Computed values

compound & space group & functional & remark & net moment [μB per atom] \\
\hline
tetragonal SrCuBS4 & I-4, no. 82 & r2SCAN meta-GGA & - & 0.00 \\
cubic Be15AlC8 & F-43m, no. 216 & r2SCAN meta-GGA & - & 0.00 \\
orthorhombic TiWO4 & Cmmm, no. 65 & r2SCAN+U & - & 0.00 \\
A15 Mo3Si & - & r2SCAN meta-GGA & - & 0.00 \\
Ag2AuSn5P6 & Cm & r2SCAN meta-GGA & - & 0.00 \\
Mg4Cu3ZnGe4 & P-43m & r2SCAN+rVV10 & - & 0.00 \\
wurtzite CdTe & P63mc, no. 186 & r2SCAN meta-GGA & - & 0.00 \\
CrBeC2 & I-42d & r2SCAN meta-GGA & - & 0.00 \\
tetragonal HfCu & P4/nmm, no. 129 & r2SCAN+D4 & - & 0.00 \\
tetragonal Sr2HfGeO6 & I4/m, no. 87 & r2SCAN meta-GGA & - & 0.00 \\
IrSCl & P63mc & vdW-DF-cx & - & 0.00 \\
monoclinic Li3Nb2Mo2Ru4GaGe3 & Cm, no. 8 & HSE06 hybrid DFT & - & 0.00 \\
hexagonal Rh2Si & P-62m, no. 189 & r2SCAN meta-GGA & - & 0.00 \\
Tm2ReAl3 & P63/mmc & r2SCAN meta-GGA & 4f moments left out & 0.00 \\
trigonal NaHo2Te3 & P3m1, no. 156 & r2SCAN meta-GGA & 4f moments left out & 0.00 \\
monoclinic Lu2Zr4O11 & Cm, no. 8 & r2SCAN meta-GGA & - & 0.00 \\